Simulation summary

- WLuO4Cl (P-1): r2SCAN meta-GGA second-order elastic constant C11 111 GPa, second-order elastic constant C12 77.3 GPa, second-order elastic constant C13 44.9 GPa, second-order elastic constant C22 144 GPa, second-order elastic constant C23 51.7 GPa, second-order elastic constant C33 103 GPa
- In2Ti5Sb (I4/mmm): r2SCAN meta-GGA hyperbolic bandwidth 0.00 eV, mean imaginary dielectric constant ε₂ due to interband transitions at wavelengths of 800 to 2500 nm 40
- Pd6TiSb (P4/mmm): r2SCAN meta-GGA ε″ (interband, 0.5 eV) 25, ε″ (interband, 0.75 eV) 36, ε″ (interband, 1 eV) 47, ε″ (interband, 1.25 eV) 46, ε″ (interband, 1.5 eV) 48, ε″ (interband, 2 eV) 33
- SnMoTi2 (Cmcm): r2SCAN meta-GGA Ti–Mo nearest-neighbor distance 2.71 Å, Ti–Sn nearest-neighbor distance 2.76 Å
- Fe2Li3O6 (C2/m): r2SCAN+U E_form -1.63 eV/atom
- RaBiAtO6 (P312): r2SCAN meta-GGA Bi–O nearest-neighbor distance 2.12 Å, At–O nearest-neighbor distance 2.17 Å, Ra–O nearest-neighbor distance 2.83 Å
- Hf2CuZn (Amm2): r2SCAN meta-GGA mean Bader basin volume V_Bader of Hf 16.6 Å^3, mean Bader basin volume V_Bader of Cu 18.4 Å^3, mean Bader basin volume V_Bader of Zn 18.5 Å^3
- ScZr2Sn (Cmcm): r2SCAN meta-GGA hyperbolic bandwidth 0.00 eV, mean imaginary dielectric constant ε₂ due to interband transitions at wavelengths of 800 to 2500 nm 40
- ZnCe2BaS5 (I4/mcm): r2SCAN meta-GGA electron DOS effective mass 0.60 m_0, NC (300 K) 1.2e+19 cm^-3, splitting between the lowest CB and the next like-spin CB 0.17 eV, exchange splitting between the conduction band minima of the two spin channels 0.32 eV, hole effective mass mh* 29 m_0, valence-band density-of-states effective mass 8.0 m_0
- NiSrSiN (P4/nmm): r2SCAN meta-GGA Sr 4d contribution to N(EF) in states per eV per Sr atom 0.20, Ni 3d contribution to N(EF) in states per eV per Ni atom 0.48, Si 3p contribution to N(EF) in states per eV per Si atom 0.30, N 2p contribution to N(EF) in states per eV per N atom 0.21
- La6GeAs3P2 (C2/m): r2SCAN+rVV10 occupied P 3p band centre relative to EF -1.54 eV
- MnFeRhGa (P-4m2): r2SCAN meta-GGA Mn 3d contribution to N(EF) in states per eV per Mn atom 0.27, Fe 3d contribution to N(EF) in states per eV per Fe atom 1.17, Rh 4d contribution to N(EF) in states per eV per Rh atom 0.43, Ga 4s contribution to N(EF) in states per eV per Ga atom 0.011, Ga 4p contribution to N(EF) in states per eV per Ga atom 0.20
- YPd6Ge4 (P-6m2): r2SCAN meta-GGA ε″ (interband, 0.5 eV) 55, ε″ (interband, 0.75 eV) 49, ε″ (interband, 1 eV) 34, ε″ (interband, 1.25 eV) 24, ε″ (interband, 1.5 eV) 22, ε″ (interband, 2 eV) 19
- Co5FeTi4 (P4/mmm): r2SCAN meta-GGA second-order elastic constant C11 283 GPa, second-order elastic constant C12 108 GPa, second-order elastic constant C13 109 GPa, second-order elastic constant C33 288 GPa, second-order elastic constant C44 101 GPa, second-order elastic constant C66 105 GPa
- W2As3 (C2/m): r2SCAN meta-GGA real permittivity ε′ at 633 nm 9.5, imaginary part of the relative permittivity at 633 nm 15
- Au3ZrSc2 (P2/m): r2SCAN meta-GGA density of states at the Fermi level with spin-orbit coupling 0.73 per eV per atom